Computed values

Ti2VGe2 in P4/mbm, (100) surface, d_slab = 6.5 Å by DFT (PBEsol) -> net spin moment 0.4 Bohr magnetons per atom
NbRuRhAl, (110) film, about 8 Å thick, with Ti for the outermost Al by HSEsol -> theoretical VBM–CBM gap 0.0 eV
Cd3TeSe2 in C2 by bond-order (force field) (remark: doubtful: it relaxed to a cell whose proportions differ from the given one's by over 8%) -> formation energy referenced to the P3121 phases of CdTe and CdSe 19.73 meV/atom
Ta2WS5Se in Cm by r2SCAN+D3(BJ) -> lattice parameter a 5.712 Å, lattice parameter b 9.875 Å, length of lattice vector c 6.431 Å
La3Pt2Si4 in C2/m, neutral La on the Pt site, vs. pure elements, 27 atoms/cell by DFT (r2SCAN) -> defect formation enthalpy ΔHf 4.0 eV
ordered PbSnTe1.25Se0.75 in Cm by rev-vdW-DF2 -> theoretical VBM–CBM gap 0.5 eV
Mg14InBi in P-6m2, Ag substitutional on Mg (next to 1 Bi, 1 In and 10 Mg), 1-in-42 replacement by SevenNet-l3i5 (machine-learned potential) -> ΔE_sub -0.3 eV
Ca2TiIr3 in P6_3/mmc by mTASK -> density of electronic states g(E) within roughly 0.4 eV on either side of the Fermi level 0.600 states/eV per atom
Cu2HgO4 in I4_1/a by HSEsol -> theoretical maximum bandgap in the neighbourhood of the Fermi energy 1.684 eV, theoretical energy separation between the highest filled and lowest empty states 1.684 eV
Pd3NiZn2 in Cmmm, (010) surface, d_slab = 6.3 Å by PBEsol+DMFT -> largest lasting magnetic moment of any d shell in the paramagnetic regime 0.875 μB, largest instantaneous d-shell magnetic moment 1.022 μB
ordered Sn0.25Ge0.75Se2 in C2, neutral missing Ge atom (site 2 of 2), vs. pure elements, 36 atoms/cell by hybrid DFT (HSE06) -> defect formation enthalpy ΔHf 2.5 eV
ScZr2Ni2 in P4/mbm, (100) surface, d_slab = 10.9 Å by hybrid DFT (HSE06) -> density of electronic states g(E) within roughly 0.2 eV on either side of the Fermi level 0.519 states/eV per atom